DFT results

## Cu2CdGeSe3S [Cm], Sb on Ge's site
r²SCAN with HSE06 band edges results
emission linewidth at room temperature for hole capture by the 0 charge state: 0.23 eV